Task: estimate the DD-PBE0 on HSE06 geometries result for N replacing O neighboring H in an interstitial position in HfO2 [Pca2_1, no. 29] (charge -1, spin 1/2, on the O site with 3 Hf at a mean 2.10 Å, about C1 symmetry, nucleus: H with 1 N at 1.02 Å and 2 Hf at 2.37 to 2.41 Å, part of the defect, 2.76 Å from the atom with the most spin) (remark: this charge is never the stable one; the electron may be partly the host's own).
Answer: A_iso(¹H) 1.22 MHz, T(¹H) (A∥ = A_iso + 2T) 1.41 MHz and net spin within the atom's Voronoi cell 0.005 electrons